With HSE06+D3, we obtain for a two-dimensional structure of Pd3V2S8 (P-3m1) (1 layer thick) an electron affinity χ of 4.8 eV. Calculations on Cu2SiO3 (Cmc21) with SevenNet-0 (machine-learned potential) yield a ΔEf of -1.5 eV per atom. Calculations on a two-dimensional structure of LuScS2Br2 (Pmm2) (number of layers: 2) with r²SCAN+D3(BJ) (remark: doubtful) yield an electron affinity χ of 4.5 eV. With HSE06, we obtain for Hf2ZrTi3Sn3 (Amm2) a computed bandgap energy of 0.0 eV. Calculations on W4AlSe8 (001) (F-43m) (slab thickness = 15.2 Å) with MGGAC yield an electronic DOS in a window of about ±0.2 eV centered on the Fermi energy of 0.433 states/eV per atom. With HISS, we obtain for a (100) film of RuIr2Co (about 8 Å thick ({110} on the underlying tetragonal axes)) a magnetic moment per atom of 1.2 μB per atom. Calculations on Hf_Ta (site 2 of 4) in Ta2NbCN2 (Cm) (sublattice concentration 1/12) with PBEsol yield an electronic DOS in a window of about ±0.4 eV centered on the Fermi energy of 0.425 states/eV per atom. With HISS, we obtain for Li2YO6I (R-3) a computed minimum direct energy gap of 6.228 eV. Calculations on Ti2Cr2C3 (C2/m) with LDA (remark: doubtful: it includes the strain energy of another functional's geometry) yield a ΔEf of -0.6 eV per atom. With PBEsol, we obtain for Ta3WMo2 (100) (Cmmm) (slab thickness = 11.5 Å) a WF of 4.8 eV. Calculations on ErSeO3Cl (010) (Pnma) (slab thickness = 6.9 Å) with PBEsol yield a surface energy per unit area of 0.4 J/m². Calculations on Ag substituting for Ni (next to 12 Ni) in CrNi7 (Fm-3m) (1 in 28) with PBEsol yield an energy of substitution of 1.0 eV. With r2SCAN, we obtain for Y4Mg6SiGe3 (P1) an electronic DOS in a window of about ±0.4 eV centered on the Fermi energy of 0.460 states/eV per atom and a mixing enthalpy with respect to C2/m Y2Mg3Si2 and C2/m Y2Mg3Ge2 of 1.301 meV per atom. Calculations on Ag4TeO4S (P213) with r²SCAN+rVV10 yield a ΔEf of -0.8 eV per atom. With HSE06, we obtain for Li4Y3LuPt4Ge4 (P-43m) a ΔEf of -1.0 eV per atom. Calculations on Ni8Cu3 (100) (C2/m) (slab thickness = 7.5 Å) with PBEsol yield a WF of 4.8 eV. Calculations on neutral Te_Cu (site 2 of 3) in Cu6NbWTe8 (P-4m2) (32 atoms per supercell) with PBEsol yield an electronic DOS in a window of about ±0.4 eV centered on the Fermi energy of 0.387 states/eV per atom. Calculations on YZr5N6 (010) (C2/m) (slab thickness = 4.9 Å) with PBEsol yield a surface energy per unit area of 3.2 J/m². With r2SCAN, we obtain for Re_Sc in zircon ScVO4 (sublattice concentration 1/6) an a of 6.730 angstrom, a cell length c of 6.187 angstrom, a mean dopant-site bond length (CN = 8) of 2.286 angstrom and a change in cell volume per atom of -0.424 %. Calculations on Ra2TlTaO6 (110) (Fm-3m) (slab thickness = 12.0 Å) with PBEsol yield an electron affinity χ of 5.1 eV. Calculations on Fe2PtPdNi2 (101) (P4/mmm) (slab thickness = 7.7 Å) with HSE06 yield a magnetic moment per atom of 1.5 μB per atom. With HSE06, we obtain for a neutral Cd vacancy in MgCdZn2O4 (I-42m) (32-atom cell) (remark: doubtful: the cell, or its vacuum, may be too small for this result) a computed widest DOS gap near the Fermi level EF of 1.865 eV and a computed energy gap between occupied and unoccupied states of 1.865 eV. With HSE06, we obtain for MgZn2S2Se (Imm2) a computed minimum direct energy gap of 3.174 eV. With r2SCAN, we obtain for Pt2Au2Mg3Ag (R-3m) a mixing enthalpy with respect to R-3m PtAuAg2 and R-3m PtAuMg2 of -22.56 meV per atom.